Computed values

Calculations on RuRh₂Ni (#156) with r²SCAN yield an average DOS within approximately ±0.2 eV of the Fermi level of 1.357 states/eV per atom and an average Fermi velocity of 3.291 10⁵ m/s. With GGA-PBEsol, we obtain for AuSn₂In₂ (#21) an average DOS within approximately ±0.2 eV of the Fermi level of 0.380 states/eV per atom. With revTPSS, we obtain for RhCu (Pmma) (+2.4% uniaxial strain along [010]) an average DOS within approximately ±0.2 eV of the Fermi level of 1.130 states/eV per atom, an average Fermi velocity of 2.813 10⁵ m/s, a spin polarization near EF of -25.95 % and a maximum site-projected spin moment of 0.780 Bohr magnetons. With GGA-PBE, we obtain for K₆CSe (#187) (pressurized to 12 GPa) an average DOS within approximately ±0.2 eV of the Fermi level of 0.449 states/eV per atom. With r²SCAN, we obtain for Pd₃Ru (#221) (remark: doubtful) an average DOS within approximately ±0.2 eV of the Fermi level of 1.473 states/eV per atom and an average Fermi velocity of 3.212 10⁵ m/s. Calculations on AuGaBi₂ (#123) with TPSS (remark: doubtful) yield an average DOS within approximately ±0.2 eV of the Fermi level of 0.448 states/eV per atom and an average Fermi velocity of 9.846 10⁵ m/s. With DFT-LDA, we obtain for PtNi₃Si₄ (#6) (strained +2.25% in shear between [100] and [010]) an average DOS within approximately ±0.2 eV of the Fermi level of 0.272 states/eV per atom, an E_strain of 2.494 meV atom⁻¹ and a τ of 2.867 GPa. Calculations on BaTaO₃ (#221) (biaxially strained by -3% in the (001) plane) with r²SCAN yield an average DOS within approximately ±0.2 eV of the Fermi level of 0.218 states/eV per atom. Calculations on LiNiO₂ (#12) with WC (remark: doubtful) yield an average DOS within approximately ±0.2 eV of the Fermi level of 0.237 states/eV per atom and a spin polarization near EF of 99.17 %. Calculations on PbMn₄SeTe₄ (#160) with GGA-PBEsol yield an average DOS within approximately ±0.2 eV of the Fermi level of 0.583 states/eV per atom, a spin polarization near EF of -61.33 % and a maximum site-projected spin moment of 4.331 Bohr magnetons. With GGA-PBE, we obtain for HfMoN (#119) an average DOS within approximately ±0.2 eV of the Fermi level of 0.506 states/eV per atom. With DFT-LDA, we obtain for ordered Ta₀.₅Nb₀.₅C (#123) an average DOS within approximately ±0.2 eV of the Fermi level of 0.323 states/eV per atom and an average Fermi velocity of 8.727 10⁵ m/s. With r²SCAN, we obtain for CrNbSe₄ (#65) (in the CrNbS₄ lattice) an average DOS within approximately ±0.2 eV of the Fermi level of 0.421 states/eV per atom, a spin polarization near EF of 23.81 % and a maximum site-projected spin moment of 2.516 Bohr magnetons. Calculations on LiNbBr₃ (#194) with GGA-PBEsol (remark: doubtful) yield an average DOS within approximately ±0.2 eV of the Fermi level of 0.473 states/eV per atom. Calculations on PtCu (#156) with SCAN yield an average DOS within approximately ±0.2 eV of the Fermi level of 0.516 states/eV per atom. Calculations on NbSbBr (#156) (biaxially strained by +1% in the (0001) plane) with r2SCAN+rVV10 yield an average DOS within approximately ±0.2 eV of the Fermi level of 0.718 states/eV per atom and an average Fermi velocity of 3.489 10⁵ m/s. Calculations on La₂MnAlO₆ (#123) (pressurized to 8 GPa) with r²SCAN (remark: doubtful) yield an average DOS within approximately ±0.2 eV of the Fermi level of 0.080 states/eV per atom, a spin polarization near EF of 72.03 % and a maximum site-projected spin moment of 3.233 Bohr magnetons. With GGA-PBEsol, we obtain for AlZn (#187) an average DOS within approximately ±0.2 eV of the Fermi level of 0.352 states/eV per atom and an average Fermi velocity of 14.68 10⁵ m/s. Calculations on SrCaTa₂O₆ (#121) with GGA-PBE yield an average DOS within approximately ±0.2 eV of the Fermi level of 0.269 states/eV per atom. With GGA-PBE, we obtain for TiCoGe2 (P4/mmm) an average DOS within approximately ±0.2 eV of the Fermi level of 0.709 states/eV per atom, an average Fermi velocity of 2.770 10⁵ m/s, a maximum site-projected spin moment of 0.099 Bohr magnetons and a spin polarization near EF of -10.24 %. Calculations on Mo2Co (Fm-3m) (at 6 GPa) with GGA-PBE yield an average DOS within approximately ±0.2 eV of the Fermi level of 1.189 states/eV per atom and an average Fermi velocity of 3.535 10⁵ m/s. With DFT-LDA, we obtain for PbFeZr2O6 (P4/mmm) an average DOS within approximately ±0.2 eV of the Fermi level of 0.521 states/eV per atom, a spin polarization near EF of -100 % and a maximum site-projected spin moment of 3.538 Bohr magnetons. With DFT-LDA, we obtain for famatinite-type Cu₃AsSe₄ an average DOS within approximately ±0.2 eV of the Fermi level of 0.310 states/eV per atom. With GGA-PBE, we obtain for rock-salt VC (#225) an average DOS within approximately ±0.2 eV of the Fermi level of 0.568 states/eV per atom, an average Fermi velocity of 4.654 10⁵ m/s, a Voigt–Reuss–Hill shear modulus of 219.2 GPa, a VRH Young's modulus of 531.8 GPa, a C11 of 652.8 GPa and a C12 of 136.8 GPa. In experiments on it, the shear modulus is 157 GPa (298 K) and the Young's modulus is 422 GPa.